First-principles data

According to DFT-r2SCAN, Mo2Rh9Zn in P4/mmm has a spectral width of the hyperbolic regime of 0.00 eV and an interband ε2 averaged over 800–2500 nm of 72.

At the DFT-r2SCAN level, MnCu2Al3 in P4/mmm shows a spectral width of the hyperbolic regime of 0.00 eV and an interband ε2 averaged over 800–2500 nm of 40.

According to DFT-r2SCAN, Sr2Mg2Ag15 in R-3m has a spectral width of the hyperbolic regime of 0.00 eV and an interband ε2 averaged over 800–2500 nm of 36.

According to r²SCAN+rVV10, In4Se in I4/m has a spectral width of the hyperbolic regime of 0.00 eV and an interband ε2 averaged over 800–2500 nm of 47.

According to DFT-r2SCAN, BaPd2In2Ga in P4/mmm has a spectral width of the hyperbolic regime of 0.00 eV and an interband ε2 averaged over 800–2500 nm of 28.

At the DFT-r2SCAN level, SrAgAu in P-6m2 shows a spectral width of the hyperbolic regime of 0.00 eV and an interband ε2 averaged over 800–2500 nm of 15.

At the DFT-r2SCAN level, NdPdGa in Pnma shows a spectral width of the hyperbolic regime of 0.00 eV and an interband ε2 averaged over 800–2500 nm of 49.

At the DFT-r2SCAN level, Pt7InP2 in I4/mmm shows a spectral width of the hyperbolic regime of 0.00 eV and an interband ε2 averaged over 800–2500 nm of 35.

According to DFT-r2SCAN, Zr8NbBi2 in C2/m has a spectral width of the hyperbolic regime of 0.00 eV and an interband ε2 averaged over 800–2500 nm of 48.

At the DFT-r2SCAN level, Ca5AuGa2 in I4/mcm shows a spectral width of the hyperbolic regime of 0.00 eV and an interband ε2 averaged over 800–2500 nm of 32.

At the DFT-r2SCAN level, Ba2AuIn2 in Amm2 shows a spectral width of the hyperbolic regime of 0.00 eV and an interband ε2 averaged over 800–2500 nm of 33.

According to DFT-r2SCAN, La8ZnGa2 in C2/m has a spectral width of the hyperbolic regime of 0.00 eV and an interband ε2 averaged over 800–2500 nm of 52.

At the DFT-r2SCAN level, BaLa2Mg9 in R-3m shows a spectral width of the hyperbolic regime of 0.00 eV and an interband ε2 averaged over 800–2500 nm of 42.

According to DFT-r2SCAN, Sc3ZrCu4 in P4/mmm has a spectral width of the hyperbolic regime of 0.00 eV and an interband ε2 averaged over 800–2500 nm of 32.

According to DFT-r2SCAN, La4Y3Mg in P4/mmm has a spectral width of the hyperbolic regime of 0.00 eV and an interband ε2 averaged over 800–2500 nm of 38.

According to DFT-r2SCAN, Mg4Rh3Cu in I4/mmm has a spectral width of the hyperbolic regime of 0.00 eV and an interband ε2 averaged over 800–2500 nm of 35.

According to DFT-r2SCAN, MnFeZn2 in I4/mmm has a spectral width of the hyperbolic regime of 0.00 eV and an interband ε2 averaged over 800–2500 nm of 22.

At the DFT-r2SCAN level, Y3Ni7Si4 in C2/m shows a spectral width of the hyperbolic regime of 0.00 eV and an interband ε2 averaged over 800–2500 nm of 40.

At the DFT-r2SCAN level, SrPd3Si2 in P6/mmm shows a spectral width of the hyperbolic regime of 0.00 eV and an interband ε2 averaged over 800–2500 nm of 29.

At the DFT-r2SCAN level, LaAgIn in P-6m2 shows a spectral width of the hyperbolic regime of 0.00 eV and an interband ε2 averaged over 800–2500 nm of 25.

According to DFT-r2SCAN, Zn2Ga4Sn in C2/m has a spectral width of the hyperbolic regime of 0.00 eV and an interband ε2 averaged over 800–2500 nm of 108.

According to DFT-r2SCAN, TaNb2W2Mo4 in C2/m has a spectral width of the hyperbolic regime of 0.00 eV and an interband ε2 averaged over 800–2500 nm of 38.

At the DFT-r2SCAN level, Ca2ZnIn5 in I4/mmm shows a spectral width of the hyperbolic regime of 0.00 eV and an interband ε2 averaged over 800–2500 nm of 59.

At the DFT-r2SCAN level, NbNi5Ga4 in P4/mmm shows a spectral width of the hyperbolic regime of 0.00 eV and an interband ε2 averaged over 800–2500 nm of 20.

According to DFT-r2SCAN, La2Zn4Al3Si in P-4m2 has a spectral width of the hyperbolic regime of 0.00 eV and an interband ε2 averaged over 800–2500 nm of 44.

According to DFT-r2SCAN, SrLa2Au in P4mm has a spectral width of the hyperbolic regime of 0.00 eV and an interband ε2 averaged over 800–2500 nm of 36.

According to DFT-r2SCAN, Ca2Pd3Sn2 in C2/m has a spectral width of the hyperbolic regime of 0.00 eV and an interband ε2 averaged over 800–2500 nm of 35.

According to DFT-r2SCAN, La2AgAu2 in P4/mbm has a spectral width of the hyperbolic regime of 0.00 eV and an interband ε2 averaged over 800–2500 nm of 35.

At the DFT-r2SCAN level, KPd2P2 in C2/m shows a spectral width of the hyperbolic regime of 0.78 eV and an interband ε2 averaged over 800–2500 nm of 3.5.

At the DFT-r2SCAN level, LaNi12B6 in Cmc2_1 shows a spectral width of the hyperbolic regime of 0.00 eV and an interband ε2 averaged over 800–2500 nm of 45.

At the r²SCAN+rVV10 level, Y6Ge2Te3S in C2/m shows a spectral width of the hyperbolic regime of 0.13 eV and an interband ε2 averaged over 800–2500 nm of 4.8.

According to r²SCAN+rVV10, TiNbS4 in C2/m has a spectral width of the hyperbolic regime of 0.26 eV and an interband ε2 averaged over 800–2500 nm of 8.0.